{"formula": "polar Pca2₁ Hf0.5Zr0.5O2 containing La on 6.25% of cation sites together with compensating O-site vacancies on 1.56% of O sites", "case": "ε_biax = 0%, (111) film, one Hf15Zr15La2O63 SQS, monodomain, axes: 1 long, 3 along P (P = 0 in fluorite)", "xc": "PBEsol", "remark": "not checked against measurements", "elastic constant C44 [GPa]": 81, "elastic constant C55 [GPa]": 75, "elastic constant C66 [GPa]": 107}
{"formula": "rearranged form of amorphous SiO2 with F", "case": "one impact of a neutral 25 eV Ar atom, 0° off-normal, 0 K slab, initial line of flight 0.56 Å from F (z = 1.4 Å) and 0.92 Å from Si (z = 2.3 Å), depth z positive into the slab from the outermost host atom", "xc": "r2SCAN molecular dynamics", "remark": "the total energy wasn't well conserved; one trajectory, not a mean; a learned potential made the glass", "kinetic energy of the projectile (at 1.2 fs) [eV]": 25.02, "kinetic energy of the projectile (at 7.1 fs) [eV]": 24.88, "kinetic energy of the projectile (at 13.1 fs) [eV]": 22.96, "kinetic energy of the projectile (at 19.8 fs) [eV]": 12.70, "kinetic energy of the projectile (at 30.8 fs) [eV]": 4.07, "kinetic energy of the projectile (at 48 fs) [eV]": 2.17}